DFT results

| crystal | symmetry | functional | remark | volume per atom [Å3/atom] |
|---|---|---|---|---|
| ZnCd$_{2}$MgTe$_{4}$ | I$\bar{4}$, no. 82 | PET-MAD-S 1.6 (machine-learned potential) | - | 33.0 |
| GeSiO4 | C2221 | LDA | - | 13.6 |
| Re$_{3}$Si | Pm$\bar{3}$n, no. 223 | r2SCAN | - | 14.2 |
| LiScSSe | R3m, no. 160 | PBEsol | - | 20.7 |
| Ag$_{2}$NaK$_{3}$Te$_{3}$ | Amm2, no. 38 | PBEsol | - | 28.7 |
| Rb2ScInBr6 | R-3 | PBEsol | - | 35.4 |
| BiMgCaBr | R$\bar{3}$m, no. 166 | PBEsol+D3 | doubtful: it relaxed to a cell whose proportions differ from the given one's by over 8% | 29.1 |
| W$_{4}$Nb$_{2}$Ta$_{2}$B$_{3}$C | Cm, no. 8 | PET-OMat-S (machine-learned potential) | - | 13.7 |